Computed values

rhombohedral aluminium monosulfide (AlS) (No. 160) (anion: S) was studied in DFT (r2SCAN), where its hydrolysis energy (forming H<sub>2</sub>S) equals -2.06 eV per H₂O. Within r2SCAN+rVV10, orthorhombic Sm<sub>2</sub>Se<sub>2</sub>S (No. 62) (anion: S) is found to have a hydrolysis energy (forming H<sub>2</sub>S) of -0.48 eV per H₂O. Within r2SCAN+rVV10, orthorhombic Cu<sub>2</sub>CdSnTe<sub>2</sub>S<sub>2</sub> (No. 42) (anion: S) is found to have a hydrolysis energy (forming H<sub>2</sub>S) of 0.11 eV per H₂O. Within r2SCAN+rVV10, HgIn2S4 (Fd-3m) (anion: S) is found to have a hydrolysis energy (forming H<sub>2</sub>S) of 0.05 eV per H₂O. orthorhombic CsSmSiS<sub>4</sub> (No. 19) (anion: S) was studied in r2SCAN+rVV10, where its hydrolysis energy (forming H<sub>2</sub>S) equals -0.68 eV per H₂O.